a-InGaZnO4 at a low density of 4.75 g/cm³, In atom (with a share of the trapped electrons; neighbours O at 2.16, 2.19 and 2.23 Å; nearest metal Zn at 2.62 Å; 1.71 Å from the defect) at an O vacancy holding one H (charge -1; as H on metal; the missing O was bonded to 1 In, 1 Ga and 1 Zn; nearest metals In at 1.7 Å, Zn at 1.8 Å, Ga at 2.3 Å, In at 3.7 Å and In at 4.2 Å) by HSE06 ΔSCF on r²SCAN geometries (remark: not checked against measurements; a learned potential made the glass; metals trap two of the electrons, and in HSE06 such forms are almost never as stable as charge +1; without the cell's charged background, about 0.2 eV higher per unit of positive charge) → core-level In 3d binding-energy shift (relative to its element's mean in the defect-free film) -0.48 eV